Calculated properties

## amorphous In-Ga oxide (In:Ga = 1:2), O atom (neighbours Ga at 1.80 Å (which has 4 O), Ga at 1.92 Å (4 O), In at 2.22 Å (6 O); 3.12 Å from the defect) at an O vacancy (charge 0; the missing O was bonded to 3 Ga; nearest metals Ga at 1.5 Å, Ga at 1.6 Å, Ga at 2.6 Å, In at 3.1 Å and Ga at 3.4 Å)
r2SCAN with half a core hole results
remark: such values missed their lab check; a learned potential made the glass
O K-edge onset energy relative to that of the same atom in the defect-free cell: -0.50 eV
O K-edge XAS spectral centroid relative to that of the same atom in the absence of the defect: -0.05 eV

## elementary step CH$_3$NH$_2$* + * → CH$_3$* + NH$_2$* on Pt(111)
r2SCAN+rVV10//rev-vdW-DF2 results
remark: not checked against measurements
energy of reaction with all species adsorbed separately: 0.28 eV

## gaseous AuMe(C2H4), name: (ethylene)(methyl)gold
binary-encounter-Bethe (BEB) theory on G0W0 levels//ωB97X-D3(BJ) results
remark: not checked against measurements
total electron impact ionisation cross-section at 10 eV: 0.236 Å²
total electron impact ionisation cross-section at 12 eV: 1.16 Å²
total electron impact ionisation cross-section at 15 eV: 3.18 Å²
total electron impact ionisation cross-section at 20 eV: 6.74 Å²
total electron impact ionisation cross-section at 30 eV: 11.7 Å²
total electron impact ionisation cross-section at 50 eV: 15.5 Å²

## bilayer of GaSe-type GaInS2 (S-In-Ga-S from the bottom) on PtSe2 in AbC AccA stacking, sites lettered from the bottom, anions in capitals, strained to a common lattice
HSE06-D3(BJ) on r2SCAN+rVV10 geometries results
remark: not checked against measurements
ΔV (top vacuum − bottom vacuum): 509.2 mV

## hydroxylated rutile SnO$_2$(110) with terminal OH at 4.7 nm⁻² and bridging OH at 4.7 nm⁻², reaction O-H* + Sn(dmamp)2 → O-Sn(dmamp)* + Hdmamp (first ligand exchange; dmamp = 1-dimethylamino-2-methyl-2-propoxo), 1.29 nm² cell
RPBE//r2SCAN+rVV10 results
remark: r2SCAN+rVV10 missed its lab check on barriers; a lower path may exist; crowded by its periodic images; sensitive to the slab's thickness
forward reaction barrier from the adsorbed state: 0.75 eV
E$_{TS}$ − E(separated reactants): 1.00 eV
reverse barrier from the adsorbed products: 0.11 eV
E$_a$,overall incl. desorption (largest energy increase from any state to a later one): 1.00 eV

## SiH$_3$Cl(ad) → SiH$_3$(ad) + Cl(ad) on RuSi(110) (CsCl prototype, Ru/Si-terminated) with CO precoverage 6.2 nm⁻², 0.97 nm² cell
optB88-vdW//rev-vdW-DF2 results
remark: the same calculation in rev-vdW-DF2 missed its lab check on clean surfaces' barriers; the surface itself rearranges
reverse barrier referenced to the products adsorbed separately: 0.91 eV

## gaseous Ru(OMe), name: methoxoruthenium
binary-encounter-Bethe (BEB) theory on G0W0 levels//ωB97X-D3(BJ) results
remark: not checked against measurements
total electron impact ionisation cross-section at 8 eV: 0.168 Å²
total electron impact ionisation cross-section at 10 eV: 1.02 Å²
total electron impact ionisation cross-section at 12 eV: 2.23 Å²
total electron impact ionisation cross-section at 15 eV: 3.98 Å²
total electron impact ionisation cross-section at 20 eV: 6.73 Å²
total electron impact ionisation cross-section at 30 eV: 10.2 Å²

## intermediate in the gas-phase ligand-exchange reaction Ir(CH$_3$)$_3$F$_3$ + Al(CH$_3$)$_3$ → Ir(CH$_3$)$_4$F$_2$ + Al(CH$_3$)$_2$F, doublet, whose only reacting bonds are the old Al-C and the new Al-F, off the path
ωB97X-D3(BJ) results
Ir–F distance (bond broken in the reaction): 3.41 Å
Mayer bond index of the Ir-F bond that the reaction cleaves: 0.03
Al–C distance (bond broken in the reaction): 2.36 Å
Mayer bond index of the Al-C bond that the reaction cleaves: 0.45
d(Ir–C) for the bond formed by the reaction: 4.69 Å
Mayer bond index of the Ir-C bond that the reaction creates: 0.00

## hydrogen interstitial (H_i) in amorphous In-Si oxide with In:Si = 14:1, mean over samples
HSE06 results
remark: a learned potential made the glass; the activation energy is too high, to judge by measurements on In-Ga-Zn oxides
migration energy for long-range transport measured from the global-minimum site, charge state +1: 1.28 eV

## amorphous In-Ga-Zn-O (In:Ga:Zn = 5:1:3), O atom (bonded to 1 In, 1 Ga and 2 Zn; 2.57 Å from the defect) at an O vacancy holding one H (charge -1; as H on metal; the missing O was bonded to 2 In and 2 Zn; nearest metals In at 1.7 Å, In at 2.0 Å, Zn at 2.3 Å, Zn at 2.9 Å and Ga at 3.6 Å)
HSE06 on r2SCAN geometries results
remark: such values missed their lab check; a learned potential made the glass; it may ionize in a larger cell; metals trap two of the electrons, and in HSE06 such forms are almost never as stable as charge +1
¹⁷O quadrupole coupling constant (C_Q): -1.50 MHz

## TS1 for Si-Ge cleavage of Si(OH)$_3$-GeH$_3$ (SiGe cluster model) by HF + H$_3$O⁺ in aqueous solution, 3 further explicit waters, etchant at 1 mol/L, its parts already together, associative path; at this point: Si-F forms and 2 H transfers
ωB97M-V/SMD//B3LYP-D4 results
Si-Ge Wiberg bond order (bond to the leaving group): 0.90
intrinsic atomic orbital partial charge on the central silicon atom: 1.56 e
net atomic charge of the leaving Ge from IAO population analysis: 0.16 e
forming-bond Si–F Wiberg index: 0.21

## CoF$_2$(s) [P42/mnm], etch reaction CoF2(s) + HCl(g) → CoFCl(g) + HF(g)
RPBE//r2SCAN+rVV10 results
remark: only r2SCAN+rVV10 has a lab check's verdict
total reaction energy per atom removed: 1.04 eV

## NiSi [Pnma, No. 62], $\mathrm{Ir_{i}}$ diffusion, axes b < a < c
r2SCAN results
q$_{Bader}$(Ir) at the transition state: -1.81 e
Ir magnetic moment at the saddle point: 0 μ_B
relaxation volume at the saddle point: 22.3 Å3
closest Ir-Si contact in the saddle-point configuration: 2.19 Å
closest Ir-Ni contact in the saddle-point configuration: 2.56 Å

## reaction Ru(acac)2(CO)2* + O* → Ru(acac)(CO)2* + CH3C(O)2CHC(CH3)O* on Ru(10-15) precovered with 5.9 O per nm², 1.69 nm² cell, acac: acetylacetonate
harmonic transition-state theory on RPBE//rev-vdW-DF2 results
remark: the layer rearranges into a higher form than its reference, and a lower one may exist; the barrier may be too high, as the path starts above the reactants' lowest state; the saddle has no imaginary mode on a rigid slab; the search may have missed a lower arrangement of the layer; DFT didn't follow the whole path; may be too fast, as any rise to the separated fragments isn't counted
log10 of the forward rate constant in s⁻¹ at 200 °C, per site at unit coverages: -16.4
log10 of the forward rate constant in s⁻¹ at 300 °C, per site at unit coverages: -11.5
log10 of the forward rate constant in s⁻¹ at 400 °C, per site at unit coverages: -8.0

## beta-Ga$_2$O$_3$ [C2/m, No. 12], $\mathrm{Rh_{Ga}}$ defect, charge +2, spin 1, on the Ga site with 6 O at a mean 2.00 Å, about Cs symmetry, nucleus: Ga with 4 O at 1.81 to 1.91 Å, 3.41 Å from the atom with the most spin, mean of 2 alike
DD-PBE0 on HSE06 geometries results
⁶⁹Ga quadrupole coupling constant: 28.6 MHz
net unpaired spin inside the atomic Voronoi polyhedron: -0.001 electrons

## wurtzite AlN, ($\mathrm{B_{Al}}$ + $\mathrm{N_{i}}$) complex, charge +1, spin 1, about Cs symmetry, nucleus: Al with 4 N at 1.84 to 2.02 Å, 2.02 Å from the atom with the most spin
HSE06 results
remark: the ground state is unsure
²⁷Al quadrupolar coupling constant: 19.0 MHz
η$_Q$: 0.21
net unpaired spin inside the atomic Voronoi polyhedron: 0.021 electrons
l = 0 projected spin population in the atom's PAW sphere: 0.001 electrons
PAW-sphere p spin population of the atom: 0.003 electrons
atomic d spin population ρ$_d$ (PAW sphere): 0.008 electrons

## Cl-precovered Mo(110) (8.9 Cl per nm²) with adsorbed HCHO, 1.12 nm² cell
rev-vdW-DF2 results
remark: the layer rearranges into a higher form than its reference, and a lower one may exist
shortest C–Mo bond length between adsorbate and surface: 2.17 Å
shortest O–Mo bond length between adsorbate and surface: 2.10 Å
C-H bond length of the adsorbed species: 1.09 Å
C-O bond length of the adsorbed species: 1.43 Å

## zinc-blende InP, $\mathrm{Cr_{In}}$ defect, net spin 3 μB at charge 0 and 4 μB at charge -1
HSE06 + one-dimensional multiphonon theory results
remark: from an extrapolated curve; other routes probably dominate; such values missed their lab check badly, and real capture can be far faster
direct multiphonon electron capture cross-section at 300 K, charge state 0: 5.1e-22 cm²
direct multiphonon electron capture cross-section at 150 K, charge state 0: 3.6e-23 cm²
direct multiphonon electron capture cross-section at 450 K, charge state 0: 2e-21 cm²
direct multiphonon electron capture coefficient at 300 K for the defect in charge state 0: 2.1e-14 cm³/s
thermal activation energy of σ$_n$ near 300 K, electron capture at q = 0: 0.10 eV
σ$_p$ (direct multiphonon, 300 K, q = -1): 1.3e-19 cm²

## InGaZnO$_4$ [P2/m, No. 10], ($\mathrm{N_{O}}$ + $\mathrm{Zn_{Ga}}$) complex, with its cations ordered, on the O site with 2 Ga + 2 Zn neighbours at a mean 1.99 Å, net spin 2 μB at charge +2 and 1 μB at charge +1, in a metastable form at charge +2
HISS results
remark: one charge is never the lowest (negative U); such values missed their lab check
vertical PL energy, conduction band electron captured by the defect at q = +2: 0.79 eV
vertical absorption energy for exciting an electron from the defect at charge +1 to the conduction band: 3.82 eV
vertical emission energy for recombination of a valence band hole with the defect in charge state +1: 0.22 eV
vertical photoionization energy for hole emission from charge state +2: 3.25 eV

## sapphire (Al$_2$O$_3$), ($\mathrm{N_{O}}$ + $\mathrm{N_{O}}$) complex, charge +1, C1 symmetry
r2SCAN results
nitrogen–nitrogen bond distance in the defect centre: 1.446 Å
net spin magnetic moment: 1 μ_B

## bare RuO2(110), ordered monolayer of the thiol C12H26S (R-SH → RS* + H*, R = dodecyl, H* on a surface anion), 2.55 molecules per nm², 1 per cell
rev-vdW-DF2 results
remark: not checked against measurements; r2SCAN+rVV10's magnetism here may be an artefact
φ (uncoated substrate): 5.69 eV

## amorphous SiO2 with 2.1 OSiMe3 and 2.1 OH per nm², O atom (in C2H4O; bonded to C, and to Si of the surface) of reacted MeCHO (turned into C3H7O (with CH3 from the slab, on Si)), coverage 0.69 per nm²
r2SCAN+rVV10 results
remark: one small patch, and a learned potential made the glass; the surface is metastable, as it has a lower form; other products may be lower
bond distance R(O–C): 1.44 Å
adsorbate–substrate bond distance d(O–Si): 1.64 Å
height along the surface normal, measured from the adsorbate-free slab's topmost heavy atom: -0.4 Å

## amorphous In-Zn mixed oxide with a molar In-to-Zn ratio of 1:5, Zn atom (bonded to 4 O; 3.60 Å from the defect) at an O vacancy holding one H (charge +1; as H on metal; the missing O was bonded to 1 In and 3 Zn; nearest metals Zn at 2.0 Å, Zn at 2.2 Å, In at 2.6 Å, Zn at 2.7 Å and Zn at 3.2 Å)
r2SCAN results
remark: such values missed their lab check; a learned potential made the glass
electric quadrupole interaction constant C_Q(⁶⁷Zn): 17.7 MHz
asymmetry parameter η of the electric field gradient tensor: 0.67

## bare iridium (111) substrate, band of the antisymmetric deformation of CH3 bonded to C (mixed with the bend of CH bonded to two C and Ru; 2 modes per cell) at the reacting site after the step Ru(EtCp)2 → C14H17Ru* + H* (Ru(EtCp)2 dissociates at a C-H bond of an ethyl's CH3), 1.0 nm² cell
PBEsol results
remark: such values missed their lab check in r2SCAN+rVV10; the product may have lower forms
harmonic vibrational frequency (intensity-weighted average): 1415 cm-1